DFT results

LaIr2Zn2 (space group I4/mmm) was studied in DFT-PBEsol, where its density of states within about 0.2 eV of the Fermi level equals 0.524 states/eV per atom, its shear modulus (Hill average) equals 14.74 GPa, its Young's modulus (Hill average) equals 42.65 GPa, its elastic constant C11 equals 183.8 GPa, its elastic constant C12 equals 79.05 GPa and its elastic constant C13 equals 125.1 GPa.